{"formula": "Al4Se3S", "sg": "P3m1", "case": "on the lattice of Ga4Se3S", "xc": "PBEsol+D3", "computed lowest direct bandgap [eV]": 1.794}